amorphous InGaZnO4, In atom (bonded to 6 O; 3.64 Å from the defect) at an O vacancy (charge 0; the missing O was bonded to 1 In, 1 Ga and 1 Zn; nearest metals Ga at 1.7 Å, Zn at 1.8 Å, In at 2.4 Å, Zn at 3.2 Å and In at 3.4 Å) | HSE06 on r2SCAN geometries (remark: such values missed their lab check, which had only other elements; a learned potential made the glass) | ¹¹⁵In C_Q: -127 MHz